DFT results

| compound | symmetry | system | theory | result |
|---|---|---|---|---|
| β-gallium oxide | - | Fe at the Ga position paired with Li at the Ga position, charge -2, spin 5/2, on the Ga site with 6 O at a mean 2.00 Å and the Ga site with 6 O at a mean 2.00 Å, about C1 symmetry, nucleus: O with 2 Ga at 1.81 to 1.93 Å, 1 Fe at 2.01 Å and 1 Li at 2.28 Å, 2.01 Å from the atom with the most spin | HSE06 | isotropic hyperfine parameter a for ¹⁷O -13.1 MHz; ¹⁷O anisotropic hfi parameter (A∥ − a)/2 -2.51 MHz; ¹⁷O quadrupolar coupling constant CQ 4.39 MHz; η 0.82; site spin magnetisation (Voronoi-cell integration) 0.103 electrons; Ns↑ − Ns↓ in the atom's PAW sphere 0.008 electrons |
| HZO | Pc, monoclinic | Al at the Hf position paired with W at the Hf position, polar orthorhombic phase, Hf and Zr in alternate (001) planes, charge 0, spin 1/2, about C1 symmetry, nucleus: O with 1 W at 2.04 Å, 2 Zr at 2.15 to 2.34 Å and 1 Hf at 2.31 Å, 2.04 Å from the atom with the most spin | PBEsol on HSE06 geometries | isotropic hyperfine parameter a for ¹⁷O 1.31 MHz; ¹⁷O anisotropic hfi parameter (A∥ − a)/2 -4.77 MHz; ¹⁷O quadrupolar coupling constant CQ -1.90 MHz; site spin magnetisation (Voronoi-cell integration) 0.044 electrons |
| alpha-alumina | R-3c, rhombohedral | C at the O position paired with Y at the Al position, charge +3, spin 1/2, about C1 symmetry, nucleus: O with 4 Al at 1.84 to 1.96 Å, 2.52 Å from the atom with the most spin | DD-PBE0 on HSE06 geometries | isotropic hyperfine parameter a for ¹⁷O -15.7 MHz; ¹⁷O anisotropic hfi parameter (A∥ − a)/2 -5.98 MHz; site spin magnetisation (Voronoi-cell integration) 0.033 electrons |
| monoclinic hafnium oxide | - | Ca at the Hf position paired with N at the O position, charge +1, spin 1, on the O site with 3 Hf at a mean 2.08 Å, about C1 symmetry, nucleus: O with 3 Hf at 2.07 to 2.12 Å, 2.55 Å from the atom with the most spin | HSE06 | isotropic hyperfine parameter a for ¹⁷O -8.92 MHz; ¹⁷O anisotropic hfi parameter (A∥ − a)/2 -5.15 MHz; ¹⁷O quadrupolar coupling constant CQ -1.06 MHz; η 0.14; site spin magnetisation (Voronoi-cell integration) 0.058 electrons; Ns↑ − Ns↓ in the atom's PAW sphere 0.002 electrons |